PBEsol+DMFT at 600 K with a fixed double counting run on CoNi3Si8 (Pm-3m, #221) finished: magnetic ions' share of the states at the poorer edge of the gap by DMFT, taken as 0 if there is no gap or a wide band sets it = 0.00 %
r²SCAN+rVV10 run on alpha-GeTe (R3m) finished: magnetic moment = 0.00 μB/atom
DFT-r2SCAN run on CaZnUO5 (C2/m, #12) finished: calculated least direct gap = 1.64 eV
r²SCAN+U run on high-pressure delta-V2O5 finished: magnetic moment = 0.00 μB/atom
DFT-r2SCAN run on TiMo2Si(210) (P42/mmc, #131) finished: surface energy = 2.69 J/m2
DFT-r2SCAN run on Ta2NbO8 (P1, #1) finished: formation energy = -2.85 eV/atom
DFT-r2SCAN run on CoPd5ZnS2(116) (I-4m2, #119) finished: surface energy = 0.95 J/m2
DFT-HSE06 run on Sr4Y4Mn2Fe3Zr3O24 (Cc, #9) finished: mean altermagnetic splitting in HSE06 = 0.136 eV